harmonic transition-state theory on RPBE//rev-vdW-DF2 run on H loss from adsorbed Si3H8 to give SiH3SiHSiH3* and H* on the Co/Si termination of CoSi(100) after preadsorption of 3.4 CO/nm², 1.17 nm² cell (remark: it may split as it lands; the barrier may be too low, as DFT didn't follow the whole path) finished: log10 of the forward rate constant in s⁻¹ (200 °C) = 13.0, log10 of the forward rate constant in s⁻¹ (300 °C) = 13.1, log10 of the forward rate constant in s⁻¹ (400 °C) = 13.1
LAK on r2SCAN geometries run on amorphous gallium zinc oxide with an atomic Ga:Zn ratio of 2:1, O atom (bonded to 1 Ga and 2 Zn; 3.48 Å from the defect) at an O vacancy holding one H (charge +1; as H on metal; the missing O was bonded to 2 Ga and 2 Zn; nearest metals Ga at 2.2 Å, Zn at 2.4 Å, Ga at 2.4 Å, Zn at 2.6 Å and Ga at 3.5 Å) (remark: such values missed their lab check; a learned potential made the glass) finished: quadrupole coupling C_Q of ¹⁷O = 4.87 MHz
DFT-HSE06 run on sapphire (aluminum(III) oxide), fluorine–gallium defect pair (F_O–Ga_Al), charge 0, spin 1/2, about C1 symmetry, nucleus: O with 3 Al at 1.85 to 1.98 Å and 1 Ga at 2.02 Å, 2.02 Å from the atom with the most spin (remark: this charge is never the stable one) finished: principal ¹⁷O hyperfine value (smallest in size) = -12.1 MHz, principal ¹⁷O hyperfine value (middle in size) = -12.1 MHz, principal ¹⁷O hyperfine value (largest in size) = -19.6 MHz, core-polarization part of the isotropic ¹⁷O hyperfine coupling = 1.49 MHz
DFT-r2SCAN run on HfO2:Y,V (3.12 and 3.12 cat%, respectively) in the monoclinic P21/c phase, stress-free, one quasi-random Hf30YVO64 cell (remark: not checked against measurements) finished: energy relative to the polar Pca21 phase = -52.6 meV per formula unit
DD-PBE0 on HSE06 geometries run on diamond-cubic Ge in Fd-3m, vacancy of Ge next to interstitial F, at the measured lattice, charge 0, spin 1/2, about Cs symmetry, nucleus: Ge with 4 Ge at 2.45 Å, 4.0 Å from the atom with the most spin (remark: sensitive to the k-mesh; rough, as it's sensitive to the k-mesh; the isotropic part lacks core polarization) finished: isotropic ⁷³Ge hyperfine coupling a = -18.6 MHz, axial ⁷³Ge hyperfine coupling b (A∥ = a + 2b) = -2.24 MHz
DD-RSH-CAM run on tetragonal perovskite barium metatitanate, lithium replacing titanium (Li_Ti) (remark: the perfect host is probably unstable at 0 K; the carriers may be the host's own; a charge may not be stable) finished: transition level above valence band (+1/0) = 1.16 eV, transition level below conduction band (+1/0) = 3.15 eV
DFT (LDA) run on GdScO3 in its perovskite form, (111) film at -2% biaxial strain, space group P21/c, pseudocubic axes a ≤ b ≤ c (remark: the same calculation in PBEsol on the r2SCAN+rVV10 structure missed its lab check) finished: optical permittivity along a = 4.69, optical permittivity along b = 4.98, optical permittivity along c = 4.98
HISS run on aluminium nitride, gold replacing aluminum (Au_Al), net spin 2 μB at charge +2 and 3 μB at charge +1 (remark: a lower electronic state was found; one vibration describes it poorly; such barriers missed their lab check, and real ones can be far lower) finished: classical capture barrier from the configuration-coordinate curves (hole capture at charge +1) = 0.10 eV
HSE06 ΔSCF on r2SCAN geometries run on amorphous In-Ga-Zn oxide (In:Ga:Zn = 3:1:1), O atom (neighbours Ga at 1.82 Å (which has 4 O), Zn at 1.97 Å (4 O), In at 2.11 Å (5 O)), defect-free, quenched sample 7 (remark: not checked against measurements; a learned potential made the glass) finished: core-level O 1s binding-energy shift (relative to its element's mean in the defect-free film) = 0.17 eV
harmonic transition-state theory on optB88-vdW//rev-vdW-DF2 run on CH3OH* → CH3O* + H* on Cp-precovered Ir(211) (1.6 Cp/nm²), 1.82 nm² cell (remark: the same calculation in rev-vdW-DF2 missed its lab check on clean surfaces' barriers) finished: log10 of the forward rate constant in s⁻¹ (200 °C) = 9.2, log10 of the forward rate constant in s⁻¹ (300 °C) = 9.9, log10 of the forward rate constant in s⁻¹ (400 °C) = 10.3, log10 of the backward rate constant in s⁻¹ (300 °C, per site at unit coverages) = 2.8
DFT-r2SCAN run on interstitial O near the a-Al2O3/a-In3GaZn2O8 interface, 2.6 Å into the amorphous In3GaZn2O8 from interface 2, bonded to 1 O + 1 Zn at charge +1, bonded to 1 Ga + 1 In + 1 Zn at charge -2 (remark: one site in one model; shallow levels aren't counted; its depth differs with its charge) finished: stable charge with the Fermi level at the VBM of amorphous In3GaZn2O8 = 1 e, stable charge with the Fermi level at the CBM of amorphous In3GaZn2O8 = -2 e
r2SCAN ΔSCF on r2SCAN+rVV10 geometries run on bare Ta(110), Si atom (in C4H12NSi; bonded to N and 2 C, and to 3 Ta of the surface) of reacted SiMe2(NMe2)2 (split into C4H12NSi (on Ta), C2H5N (on Ta) and H (on Ta)), coverage 0.81 per nm² (remark: not checked against measurements; other products may be lower) finished: core-level Si 2p3/2 binding-energy shift (relative to Si bonded to 2 N and 2 C in gaseous SiMe2(NMe2)2, after adding the adsorbate-free surface's work function) = -0.87 eV, initial-state part of the Si 2p3/2 shift (relative to Si bonded to 2 N and 2 C in gaseous SiMe2(NMe2)2, after adding the adsorbate-free surface's work function) = 1.92 eV, final-state (screening) part of the Si 2p3/2 shift (relative to Si bonded to 2 N and 2 C in gaseous SiMe2(NMe2)2, after adding the adsorbate-free surface's work function) = -2.79 eV
BEEF-vdW on rescaled rev-vdW-DF2 geometries run on Cl in-diffusion at γ-TiAl(110) with Al termination, indices of the four-atom cell, 1.5 Cl atoms/nm², from its most stable site up to 2.15 Å deep to that 2.15 to 5 Å deep (remark: not checked against measurements; metastable, as a structure with a displaced host atom lies lower; a lower minimum on the outer side makes the barrier from there higher; the saddle leads to a state with a displaced host atom) finished: overall barrier (without zero-point energy) = 1.90 eV
harmonic transition-state theory on optB88-vdW//rev-vdW-DF2 run on reaction Ru(EtCp)2* → Ru(EtCp)* + (EtCp)* on Al-terminated RuAl(100) precovered with 2.5 CH3 per nm², 1.61 nm² cell (remark: the same calculation in rev-vdW-DF2 missed its lab check on clean surfaces' barriers; the saddle has no imaginary mode on a rigid slab; DFT didn't follow the whole path; may be too fast, as any rise to the separated fragments isn't counted) finished: log10 of the forward rate constant in s⁻¹ (200 °C) = -10.6, log10 of the forward rate constant in s⁻¹ (300 °C) = -6.7, log10 of the forward rate constant in s⁻¹ (400 °C) = -3.9, log10 of the reaction probability per collision from the gas (300 °C, if the layer doesn't block it) = -13.7
DFT-r2SCAN run on zirconium(III) nitride in Fm-3m, bromine trapped by the nitrogen vacancy, Br next to 6 Zr and 12 N, including the vacancy's formation, Br taken from HBr with release of H2, removed N referred to the pure element (remark: not checked against measurements) finished: solution energy (without zero-point energy) = 6.95 eV, solution energy (with zero-point energy) = 6.97 eV
DFT-r2SCAN run on carborundum in F-43m, O substituting for C at the C core of a 30° Shockley partial, Burgers vector 1/6⟨112⟩, line along ⟨110⟩, glide plane (111), core structure: glide set, with its core atoms paired along the line, one defect per 12.3 Å of line finished: distance from O to its nearest atom (in the bulk, charge +2) = 2.00 Å, Löwdin charge of O (in the bulk, charge +2) = -0.68 e
HISS run on P vacancy-F complex in the near-interface region of coherent In0.5Ga0.5As on (001) InP, 2.3 Å into the InP from interface 1 (remark: one site in one model; a metastable level in HSE06; includes a wider rearrangement of the stack; the same calculation in HSE06 missed its lab check) finished: transition level above valence band of In0.5Ga0.5As (+1/0) = 0.22 eV
DD-RSH-CAM run on Al8SbAs7 in F-43m, Na on Al's site, an ordered alloy, on the 16e site with 4 As neighbours at a mean 2.48 Å finished: distance from the Na atom to its nearest neighbour, As (charge -1) = 2.68 Å, displacement of the Na atom from the lattice site (charge -1) = 0.16 Å, distance from the Na atom to its nearest neighbour, As (charge -2) = 2.66 Å, displacement of the Na atom from the lattice site (charge -2) = 0.02 Å
rev-vdW-DF2 run on bare rutile SnO2(110), ordered monolayer of the carboxylic acid C13H26O2 (R-COOH → RCOO* + H*, R = dodecyl, H* on a surface anion), 4.66 molecules per nm², 2 per cell (remark: this kind of calculation missed its lab check; sensitive to the slab's thickness; such changes were mostly too negative; not every molecule is bonded to the surface; protons moved, so the layer isn't quite the equation's product) finished: change in work function on coating (the step in the vacuum level, with no band bending) = -2.12 eV
one-shot HSE06 on r2SCAN+rVV10 orbitals and geometries run on a free-standing (110) film of 10 cation layers cut from zinc blende (F-43m) GaN, indexed on a 4.5 × 4.5 × 4.5 Å cell, 2×2 cell, with 3 H2O taken up on each face per 57 Å² cell (remark: this method missed its lab check; sensitive to the arrangement of H; the k-mesh can miss a band edge) finished: ionisation energy (from the bulk band edge, mean of both faces) = 6.45 eV
RPBE on r2SCAN geometries run on metallic silver in Fm-3m, Ni impurity (remark: the same calculation in r2SCAN missed its lab check on differences between solutes) finished: equilibrium activation energy of diffusion by vacancies, from its most stable site = 1.55 eV
DFT (LDA) run on perovskite-type BaTiO3 in which lanthanum replaces 4 of the barium atoms and scandium replaces 4 of the titanium atoms in 8 formula units, one quasi-random cell, stress-free, space group Cc (remark: not checked against measurements) finished: calculated band gap = 2.49 eV
DFT-HSE06 run on V_Al near the interface of coherently strained Al0.5Ga0.5N on GaN(0001), 1.0 Å into the Al0.5Ga0.5N from interface 2, the N face, (000-1), of GaN against Al0.5Ga0.5N, at a site bonded to 4 N (remark: one site in one model; a metastable level; the defect moves or rebonds away from this site; a broken-symmetry spin state; this method missed its lab check) finished: transition level above valence band of GaN (+2/+1) = 0.67 eV, transition level below conduction band of GaN (+2/+1) = 2.54 eV, transition level above valence band of Al0.5Ga0.5N (+2/+1) = 1.04 eV, transition level below conduction band of Al0.5Ga0.5N (+2/+1) = 3.11 eV
DFT-HSE06 run on gallium monophosphide, nitrogen–vacancy defect pair (N_P–V_Ga), charge -2, spin 1/2, about C1 symmetry, nucleus: Ga with 4 P at 2.37 to 2.41 Å, 5.58 Å from the atom with the most spin (remark: the isotropic part lacks core polarization) finished: isotropic ⁶⁹Ga hyperfine coupling a = 42.8 MHz, axial ⁶⁹Ga hyperfine coupling b (A∥ = a + 2b) = 8.95 MHz
DFT-r2SCAN run on amorphous multicomponent oxide with In, Ga and Zn cations in a mole ratio of 3:2:1, O atom (bonded to 2 In and 1 Ga; 3.64 Å from the defect) at interstitial H (charge +1; as a hydroxyl; nearest metals Zn at 2.3 Å, In at 2.4 Å, In at 2.6 Å, In at 2.7 Å and In at 3.5 Å) (remark: such values missed their lab check; a learned potential made the glass) finished: quadrupole coupling C_Q of ¹⁷O = 5.79 MHz, field-gradient asymmetry η = 0.37
DFT-HSE06 run on a-SiO2/(001) β-Ga2O3 heterostructure, O atom (bonded to 1 Si at 1.65 Å and 2 Ga at 1.96 to 2.11 Å; 0.1 Å into the amorphous SiO2 from the interface) in a stack (remark: one small model of the interface) finished: intrinsic-atomic-orbital (IAO) charge of O (ground state) = -0.80 e
ωB97M-V//ωB97X-D3(BJ) run on gas-phase dissociative ionization e⁻ + LaCl3(NMe3) → LaCl2(NMe3) + Cl⁺ + 2 e⁻ (remark: not checked against measurements) finished: thermochemical threshold energy at 0 K = 18.74 eV
r2SCAN on HSE06 geometries run on monoclinic zirconium(IV) oxide, silicon–yttrium defect pair (Si_Zr–Y_Zr), charge 0, spin 1/2, about C1 symmetry, nucleus: Zr with 7 O at 2.05 to 2.27 Å, 2.27 Å from the atom with the most spin (remark: a lower, rearranged state exists; the isotropic part is numerically unsure by about 3 MHz; the isotropic part lacks core polarization; in a test radical the isotropic part was over 25% off the all-electron value) finished: isotropic ⁹¹Zr hyperfine coupling a = 6.05 MHz
PW6B95-D3(BJ)//ωB97X-D3(BJ) run on reactant complex (RC) of the oxidative addition PtCl2(CO)(g) + HBr(g) → PtHBrCl2(CO)(g), singlet (remark: not checked against measurements) finished: enthalpy at 298 K relative to the separated reactants = -85.3 kJ/mol
DFT-r2SCAN run on amorphous gallium zinc oxide with an atomic Ga:Zn ratio of 1:5, Zn atom (bonded to 4 O; 3.75 Å from the defect) at an O vacancy (charge 0; the missing O was bonded to 4 Zn; nearest metals Zn at 1.3 Å, Zn at 1.7 Å, Zn at 1.8 Å, Zn at 2.9 Å and Zn at 3.5 Å) (remark: such values missed their lab check; a learned potential made the glass; the sign means little, as η is near 1) finished: quadrupole coupling C_Q of ⁶⁷Zn = 20.1 MHz, field-gradient asymmetry η = 0.93
DFT-PBEsol run on Q³ α-cristobalite SiO2(101) surface (4.9 SiOH nm⁻²), band of the bend of SH bonded to Mo (one mode per cell) at the reacting site after the step O-MoOCl3* + H2S → O-MoOCl2(SH)* + HCl (earlier: MoOCl4 binds at O-H and loses Cl as HCl), 1.6 nm² cell (remark: such values missed their lab check in r2SCAN+rVV10; the product may have lower forms; less sure, as it couples to atoms that were held) finished: harmonic wavenumber = 739 cm-1
DFT-HSE06 run on zircon-type ZrSiO4, hydrogen interstitial (H_i), net spin 1 μB at charge 0 and 0 μB at charge -1, in a metastable form at charge 0 (remark: one charge is never the lowest (negative U)) finished: transition level above valence band (0/-1) = 3.35 eV, transition level below conduction band (0/-1) = 3.11 eV